Relaxed structures from a DFT study of these cases:
- bulk polar (Pca21) Hf0.5Zr0.5O2; ordered alloy, stress-free
- bulk rock-salt TiN; stress-free
- a shorted capacitor of polar (Pca21) Hf0.5Zr0.5O2 (001) between Ti-ended TiN(111) electrodes; 8 cation planes thick, ordered alloy, rock-salt TiN strained to fit the film, abrupt single-domain model

They can include metastable forms, forms that only their symmetry keeps from distorting, and reference structures, such as a clean host or a free molecule. Many lattices were held, and may come from another functional. Learned potentials proposed many of the starting structures, and made any amorphous part.

A periodic stack of film and electrode (21 Hf, 30 N, 99 O, 40 Ti, 6 V and 21 Zr atoms), relaxed in r2SCAN+rVV10 with its third lattice vector free:
217
Lattice="5.2453 0 0 0.0046 15.1053 0 0.4427 4.3404 29.7383" pbc="T T T"
Hf 5.207 9.888 0.058
Zr 2.58 12.537 0.08
O 3.462 5.863 0.623
O 0.811 1.472 0.689
O 0.83 6.56 0.71
O 3.432 0.769 0.791
O 3.475 10.915 0.779
O 0.834 11.524 0.779
O 4.105 3.441 1.048
O 1.47 3.894 1.05
O 4.114 8.502 1.122
O 1.455 13.931 1.139
O 1.477 8.927 1.233
O 4.131 13.547 1.211
Hf 0.215 2.493 2.44
Zr 2.844 4.871 2.435
Hf 0.254 7.553 2.51
Hf 0.234 12.577 2.527
Zr 2.858 14.921 2.539
Zr 2.86 9.898 2.551
O 1.968 1.535 3.147
O 4.621 5.84 3.122
O 4.613 0.823 3.219
O 1.999 6.574 3.153
O 4.642 10.872 3.226
O 2.01 11.616 3.199
O 3.903 3.484 3.644
O 1.261 3.886 3.648
O 3.938 8.499 3.728
O 1.276 13.954 3.742
O 1.293 8.923 3.766
O 3.931 13.537 3.76
Zr 2.515 2.501 4.985
Hf 5.138 4.848 4.969
Zr 2.513 7.534 5.049
Hf 5.135 14.912 5.04
Hf 5.143 9.871 5.056
Zr 2.52 12.566 5.065
O 3.366 5.793 5.609
O 0.748 1.516 5.675
O 0.727 6.569 5.651
O 3.372 10.837 5.695
O 0.744 11.586 5.724
O 3.365 15.874 5.668
O 4.087 3.461 6.196
O 1.441 3.886 6.199
O 4.078 8.495 6.283
O 1.433 8.924 6.295
O 4.083 13.532 6.295
O 1.435 13.95 6.286
Hf 0.219 2.515 7.5
Zr 2.848 4.868 7.513
Hf 0.244 7.555 7.561
Zr 2.86 9.879 7.591
Hf 0.235 12.577 7.573
Zr 2.858 14.916 7.564
O 4.657 5.807 8.115
O 2.028 6.619 8.123
O 1.985 1.537 8.162
O 4.634 10.868 8.243
O 2.002 11.617 8.227
O 4.628 15.9 8.211
O 3.925 3.46 8.723
O 1.281 3.886 8.72
O 3.95 8.502 8.82
O 1.308 8.935 8.831
O 3.935 13.536 8.827
O 1.292 13.953 8.825
Zr 2.516 2.491 10.017
Hf 5.138 4.861 9.998
Zr 2.507 7.562 10.121
Hf 5.144 9.865 10.115
Zr 2.511 12.582 10.116
Hf 5.129 14.895 10.082
O 3.317 5.75 10.509
O 0.707 6.596 10.644
O 3.381 10.863 10.742
O 3.375 15.875 10.732
O 0.739 16.609 10.711
O 0.76 11.586 10.825
O 4.059 3.457 11.238
O 1.413 3.869 11.205
O 4.087 8.513 11.353
O 1.413 8.952 11.363
O 4.084 13.542 11.381
O 1.431 13.964 11.37
Zr 2.804 4.899 12.428
Hf 0.192 2.51 12.514
Zr 2.83 9.961 12.631
Zr 2.866 14.912 12.633
Hf 0.267 7.573 12.666
Hf 0.266 12.61 12.677
O 4.636 5.779 12.964
O 2.148 6.718 12.952
O 1.956 16.639 13.186
O 4.597 10.949 13.372
O 1.998 11.667 13.386
O 4.551 16.01 13.389
O 1.26 3.891 13.689
O 3.911 3.572 13.751
O 3.933 8.561 13.839
O 1.345 9.054 13.891
O 3.929 13.609 13.931
O 1.274 13.997 13.948
Zr 2.578 2.54 14.927
Hf 5.096 4.976 14.895
O 0.631 6.767 14.996
Zr 2.475 7.584 15.109
Hf 5.062 9.849 15.14
Hf 5.097 14.859 15.275
Zr 2.55 12.763 15.358
O 3.363 5.827 15.736
O 0.866 16.667 15.794
O 3.439 16.011 15.899
O 3.54 11.036 16.026
O 1.482 4.196 16.067
O 0.943 11.481 16.152
O 4.257 3.521 16.344
O 3.915 8.558 16.274
O 4.147 13.455 16.431
O 1.468 14.275 16.448
O 1.203 8.832 16.473
V 2.934 4.444 17.181
V 2.11 15.899 17.198
V 0.971 2.829 17.32
V 4.767 11.778 17.522
V 1.749 10.298 17.554
V 4.891 8.716 17.799
O 2.718 2.706 18.547
O 2.958 5.632 18.636
O 2.938 11.692 18.566
O 0.394 16.345 18.607
O 0.332 4.144 18.734
O 0.377 7.244 18.706
O 2.977 8.851 18.663
O 0.296 13.183 18.69
O 2.911 14.868 18.692
Ti 1.143 5.745 19.802
Ti 3.833 7.214 19.807
Ti 3.922 10.268 19.797
Ti 1.19 11.72 19.751
Ti 3.774 13.307 19.762
Ti 1.114 14.717 19.764
Ti 3.846 16.27 19.796
Ti 3.856 4.192 19.874
Ti 1.278 8.785 19.858
Ti 1.181 17.801 19.962
N 2.063 13.26 20.945
N 2.066 4.229 20.992
N 4.689 5.705 20.989
N 2.091 7.215 20.978
N 4.717 8.727 21.009
N 2.103 10.264 21.009
N 4.69 11.773 20.98
N 4.672 14.78 20.951
N 2.077 16.249 20.963
N 4.676 17.781 21.003
Ti 0.333 7.225 22.149
Ti 5.556 13.259 22.12
Ti 2.966 14.794 22.137
Ti 5.555 4.202 22.19
Ti 2.955 5.704 22.176
Ti 2.969 8.738 22.176
Ti 5.546 10.248 22.202
Ti 2.932 11.754 22.181
Ti 5.555 16.274 22.153
Ti 2.967 17.788 22.164
N 3.804 4.222 23.408
N 1.196 5.733 23.405
N 3.821 7.233 23.408
N 1.209 8.743 23.406
N 3.824 10.251 23.409
N 1.193 11.754 23.405
N 3.82 13.251 23.386
N 1.206 14.755 23.373
N 3.823 16.272 23.385
N 1.188 17.798 23.399
Ti 2.064 4.21 24.63
Ti 4.698 5.724 24.648
Ti 2.078 13.263 24.627
Ti 4.68 14.755 24.612
Ti 2.068 16.294 24.61
Ti 4.661 17.812 24.61
Ti 2.061 7.229 24.665
Ti 4.692 8.738 24.663
Ti 2.091 10.247 24.654
Ti 4.717 11.754 24.66
N 5.526 4.213 25.83
N 2.922 5.725 25.838
N 5.562 13.255 25.848
N 2.971 14.782 25.781
N 5.592 16.278 25.777
N 2.926 17.797 25.801
N 5.592 7.249 25.855
N 2.972 8.724 25.891
N 5.56 10.257 25.854
N 2.945 11.754 25.858
Ti 3.874 7.187 26.949
Ti 1.225 8.788 26.93
Ti 1.255 14.757 26.879
Ti 3.851 16.277 26.857
Ti 1.188 17.822 26.898
Ti 3.72 4.207 26.961
Ti 1.128 5.726 26.97
Ti 3.83 10.249 26.997
Ti 1.211 11.75 27.008
Ti 3.778 13.289 26.972
O 4.772 14.837 28.05
O 2.152 16.315 28.046
O 1.888 4.14 28.223
O 4.674 5.6 28.196
O 1.894 13.345 28.319
O 4.563 17.843 28.279
Zr 2.998 6.759 29.725
Hf 5.619 9.269 29.727
Zr 2.96 11.856 29.717
Hf 5.544 19.313 29.688

A periodic stack of film and electrode (21 Hf, 30 N, 99 O, 40 Ti, 6 V and 21 Zr atoms), relaxed in r2SCAN+rVV10 with its third lattice vector free:
217
Lattice="5.2453 0 0 0.0046 15.1053 0 -0.0803 2.8905 29.7181" pbc="T T T"
V 4.687 10.499 0.026
V 2.228 7.189 0.196
V 5.163 0.134 0.368
O 3.295 11.532 0.696
O 3.855 1.473 0.783
O 1.794 3.699 0.993
O 4.37 4.085 1.021
O 0.948 6.163 1.023
O 1.375 13.817 0.985
O 1.119 1.211 1.053
O 3.587 6.645 1.062
O 1.532 8.605 1.098
O 0.746 11.275 1.051
O 4.183 9.186 1.162
O 4.119 14.046 1.16
Zr 2.659 15.275 2.218
Hf 0.11 2.656 2.266
Hf 5.217 7.708 2.31
Zr 2.561 10.134 2.306
Zr 2.725 5.126 2.394
Hf 0.016 12.801 2.438
O 4.372 1.164 3.258
O 1.764 1.654 3.313
O 1.686 6.655 3.327
O 4.241 11.238 3.264
O 1.667 11.724 3.294
O 4.33 6.197 3.363
O 1.06 4.069 3.542
O 3.713 3.744 3.595
O 3.611 8.793 3.588
O 0.971 9.105 3.562
O 3.665 13.863 3.616
O 1.04 14.167 3.593
Zr 2.404 2.714 4.903
Hf 5.035 5.071 4.9
Zr 2.37 7.725 4.898
Hf 4.957 10.144 4.86
Zr 2.384 12.795 4.881
Hf 4.989 15.181 4.891
O 3.296 1.101 5.766
O 0.657 1.651 5.786
O 3.304 6.133 5.776
O 0.668 6.658 5.829
O 3.259 11.17 5.75
O 0.62 11.727 5.763
O 3.999 3.751 6.177
O 1.353 4.051 6.161
O 3.987 8.794 6.172
O 1.336 9.088 6.166
O 3.984 13.827 6.19
O 1.341 14.123 6.172
Hf 0.05 2.72 7.445
Zr 2.663 5.11 7.433
Hf 0.054 7.779 7.432
Zr 2.661 10.143 7.424
Hf 0.056 12.802 7.432
Zr 2.664 15.164 7.432
O 4.372 1.129 8.325
O 1.774 1.706 8.26
O 4.377 6.188 8.319
O 1.751 6.731 8.314
O 4.4 11.191 8.292
O 1.779 11.789 8.259
O 3.702 3.772 8.713
O 1.063 4.079 8.717
O 3.709 8.808 8.735
O 1.072 9.12 8.739
O 3.706 13.834 8.743
O 1.062 14.159 8.739
Zr 2.382 2.692 9.973
Hf 4.997 5.104 9.95
Zr 2.387 7.767 9.974
Hf 4.985 10.134 9.968
Zr 2.36 12.808 9.981
Hf 4.959 15.154 9.995
O 0.596 1.7 10.76
O 3.301 6.156 10.834
O 3.27 11.152 10.808
O 0.645 11.746 10.8
O 3.276 1.1 10.905
O 0.68 6.683 10.892
O 3.967 3.773 11.216
O 1.33 4.062 11.265
O 4.007 8.784 11.3
O 1.361 9.097 11.299
O 3.948 13.808 11.308
O 1.313 14.146 11.287
Hf 0.034 2.748 12.466
Zr 2.68 5.098 12.485
Hf 0.112 7.786 12.527
Zr 2.723 10.141 12.528
Hf 0.076 12.787 12.507
Zr 2.656 15.106 12.62
O 1.692 1.706 13.174
O 1.823 11.794 13.345
O 4.409 6.194 13.429
O 4.482 11.108 13.357
O 1.77 6.689 13.467
O 4.262 16.377 13.603
O 3.773 3.787 13.704
O 1.148 4.024 13.803
O 3.812 13.684 13.825
O 1.012 14.171 13.799
O 3.804 8.749 13.858
O 1.192 9.117 13.857
Zr 2.495 2.486 14.882
Hf 5.081 5.053 14.978
Zr 2.414 7.764 15.111
Hf 4.999 10.075 15.064
Zr 2.298 12.924 15.058
Hf 4.712 15.104 15.139
O 3.673 11.417 16.013
O 0.875 16.515 15.953
O 3.848 3.919 16.133
O 1.117 6.33 16.122
O 1.036 11.438 16.06
O 3.746 6.423 16.156
O 0.87 13.908 16.306
O 1.232 3.796 16.351
O 1.121 8.901 16.382
O 3.786 8.931 16.392
O 3.647 16.543 16.441
O 3.614 13.877 16.556
Zr 2.146 15.305 17.173
Hf 5.089 7.538 17.347
Hf 5.044 2.76 17.373
Zr 2.485 5.121 17.378
Hf 4.982 12.464 17.375
Zr 2.44 10.23 17.48
O 0.645 10.828 18.631
O 3.328 3.111 18.654
O 3.307 12.088 18.664
O 0.74 16.535 18.68
O 0.614 13.659 18.843
O 3.212 15.17 18.926
Ti 1.584 3.098 19.97
Ti 4.111 4.607 19.957
Ti 1.466 6.145 19.974
Ti 4.066 7.601 20.034
Ti 1.424 9.162 20.008
Ti 4.131 10.6 19.964
Ti 1.537 12.136 20.031
Ti 4.099 16.686 20.044
Ti 4.095 13.645 20.072
Ti 1.447 15.172 20.1
N 5.015 3.093 21.093
N 2.365 4.616 21.106
N 4.972 6.114 21.09
N 2.312 7.639 21.081
N 4.95 9.119 21.125
N 2.365 10.622 21.144
N 4.987 12.133 21.127
N 2.366 16.696 21.149
N 2.347 13.658 21.172
N 4.962 15.174 21.175
Ti 3.239 3.111 22.316
Ti 0.601 4.604 22.291
Ti 3.214 6.11 22.305
Ti 0.602 7.614 22.315
Ti 3.211 9.124 22.305
Ti 0.587 10.639 22.329
Ti 0.61 13.653 22.346
Ti 3.247 15.177 22.33
Ti 0.625 16.706 22.333
Ti 3.229 12.132 22.358
N 1.487 3.118 23.553
N 4.115 4.612 23.553
N 1.484 6.114 23.558
N 4.092 7.615 23.564
N 1.469 9.118 23.567
N 4.092 10.62 23.564
N 1.476 12.127 23.562
N 4.104 13.65 23.553
N 1.489 15.197 23.555
N 4.116 16.709 23.552
Ti 4.963 3.083 24.809
Ti 2.354 4.608 24.804
Ti 4.989 6.115 24.779
Ti 2.374 7.619 24.809
Ti 4.943 9.132 24.807
Ti 2.343 10.623 24.811
Ti 4.962 12.141 24.768
Ti 2.35 13.666 24.761
Ti 4.971 15.161 24.76
Ti 2.373 16.728 24.795
N 0.586 13.666 25.926
N 3.227 15.185 25.936
N 3.26 3.091 25.997
N 0.633 4.607 26.004
N 3.227 6.101 25.977
N 0.581 7.615 25.979
N 3.206 9.127 26.021
N 0.599 10.631 25.995
N 3.233 12.138 25.989
N 0.616 16.721 25.968
Ti 1.466 15.179 27.047
Ti 4.122 4.613 27.111
Ti 1.451 12.209 27.092
Ti 4.089 13.681 27.094
Ti 4.112 16.64 27.139
Ti 1.596 3.116 27.186
Ti 1.489 6.165 27.231
Ti 4.06 7.598 27.16
Ti 1.439 9.107 27.184
Ti 4.154 10.582 27.172
O 2.35 10.699 28.218
O 2.297 13.71 28.194
O 2.358 16.613 28.25
O 5.017 3.036 28.256
O 2.378 4.663 28.281
O 4.933 9.07 28.294
O 4.984 12.244 28.276
O 5.084 15.093 28.332
O 4.972 6.118 28.376
V 0.657 7.66 29.421
V 3.095 6.053 29.465
V 1.712 15.18 29.507
